Formula; Symmetry; System; Theory; Remark; Energy relative to the P3m1 order with 8% unlike pairs [meV/atom]
Nb2SSeTe2; P3m1, No. 156; P3m1 chemical order, 27% hetero-pairs; DFT-LDA; doubtful: it includes the strain energy of another functional's geometry; 1.217